Calculations on a C atom (in a molecule with no bond to the surface; bonded to H and 2 C; one of 5 alike) of intact adsorbed benzaldehyde on amorphous SiO2 with a surface OH density of 4.1 nm⁻² (surface coverage 0.69 nm⁻²) with r²SCAN ΔSCF on r²SCAN+rVV10 geometries (remark: not checked against measurements; one small patch, and a learned potential made the glass; the surface is metastable, as it has a lower form; at best metastable, as a reacted form is lower) yield a core-level C 1s binding-energy shift (relative to C bonded to H and 2 C in gaseous benzaldehyde, 1.39 and 1.39 Å from its heavy neighbours) of -0.52 eV, an initial-state part of the C 1s shift (relative to C bonded to H and 2 C in gaseous benzaldehyde, 1.39 and 1.39 Å from its heavy neighbours) of 0.25 eV and a final-state (screening) part of the C 1s shift (relative to C bonded to H and 2 C in gaseous benzaldehyde, 1.39 and 1.39 Å from its heavy neighbours) of -0.77 eV.

Calculations on a C atom (in C4HF6; bonded to H and 2 C, and to Ru of the surface) of reacted hexafluorobutadiene (turned into C4HF6 (with H from the slab, on Ru)) on H/Ru(0001) (1 ML, fcc hollow) (surface coverage 0.99 nm⁻²) with r²SCAN ΔSCF on r²SCAN+rVV10 geometries (remark: not checked against measurements; other products may be lower) yield a core-level C 1s binding-energy shift (relative to C bonded to 2 C and F in gaseous C4F6, after adding the adsorbate-free surface's work function) of -5.04 eV, an initial-state part of the C 1s shift (relative to C bonded to 2 C and F in gaseous C4F6, after adding the adsorbate-free surface's work function) of -1.91 eV and a final-state (screening) part of the C 1s shift (relative to C bonded to 2 C and F in gaseous C4F6, after adding the adsorbate-free surface's work function) of -3.13 eV.